DFT results

[DFT-HSE06] F6 Mg1 Ti1 in No. 148: calculated band gap = 6.94 eV
[DFT-PBEsol] Co4 Er1 Mn1 in No. 216 (remark: without LO-TO splitting): ω_max(Γ) = 348 cm⁻¹
[N12] Cl2 Mg1 in No. 122 (remark: doubtful: it relaxed to a cell whose proportions differ from the given one's by over 8%): lowest zone-center optical phonon frequency (negative if imaginary) = 86.13 cm⁻¹, average high-frequency dielectric constant = 1.955, n_avg (long-wavelength limit, mean over directions) = 1.398, birefringence n∥ − n⊥ relative to the optic axis = 0.005 [expt.: Cl2 Mg1 (chloromagnesite): refractive index = 1.675 (at 589 nm, anisotropic crystal)]
[DFT (LDA)] Al3 Ta1 in No. 123: electronic DOS in a window of about ±0.2 eV centered on the Fermi energy = 0.391 states/eV per atom, average Fermi velocity = 6.137 10⁵ m/s
[DFT-HSE06] Ni2 Sc1 Ti1 in No. 123 (remark: doubtful: it includes the strain energy of another functional's geometry): formation energy = -0.41 eV/atom
[DFT-PBEsol] Cd4 S2 Se1 Te1 in No. 12: calculated band gap = 0.00 eV
[DFT-r2SCAN] Ca2 P1 Rh3 in No. 166: electronic DOS in a window of about ±0.2 eV centered on the Fermi energy = 0.469 states/eV per atom, direction-averaged Drude plasma frequency = 4.125 eV, Drude plasma frequency for light polarized in the basal plane = 3.836 eV, bare c-axis plasma frequency ωp,c = 4.651 eV, (ρλ)_avg over directions = 14.53 10⁻¹⁶ Ω m², basal-plane resistivity scaling figure of merit (ρ0λ) = 15.75 10⁻¹⁶ Ω m²
[MACE-MPA-0+D3(BJ) (machine-learned potential)] Cd2 Mg1 Te6 Zn3 in No. 8: lowest zone-center optical phonon frequency (negative if imaginary) = 28.43 cm⁻¹
[DFT-PBEsol] MgCdPb4S2Se4 in Cm: bulk elastic modulus = 41 GPa
[rVV10] Hf3 Se2 in No. 139: electronic DOS in a window of about ±0.2 eV centered on the Fermi energy = 0.333 states/eV per atom, Hill shear modulus = 44.13 GPa, VRH Young's modulus = 107.5 GPa, C11 = 177.9 GPa, C12 = 89.91 GPa, C13 = 26.84 GPa
[DFT-r2SCAN] Co1 Ga1 Ni2 in No. 123: electronic DOS in a window of about ±0.2 eV centered on the Fermi energy = 0.586 states/eV per atom, average Fermi velocity = 2.855 10⁵ m/s, spin polarisation near the Fermi level = -62.60 %, largest atomic spin magnetic moment = 1.790 Bohr magnetons
[DFT-PBEsol] Ag1 Br3 Sn1 in No. 1: harmonic mean of the directional hole effective masses = 0.824 m_0